DFT results

α-cristobalite SiO2(101) surface with 4.9 single silanol groups per nm², N atom (in C8H21HfN2O2; bonded to 2 C and Hf; one of 2 alike) of the adsorbed product of the step O-Hf(NEtMe)3* + glycol → O-Hf(NEtMe)2(OCH2CH2OH)* + HNEtMe (earlier: Hf(NEtMe)4 binds at O-H and loses NEtMe as HNEtMe), surface coverage 0.61 nm⁻² by HSE06 ΔSCF on r2SCAN+rVV10 geometries (remark: not checked against measurements; the product may have lower forms) -> E_B(N 1s) − E_B(N 1s of N bonded to 2 C and one Hf in gaseous TEMAH) 0.23 eV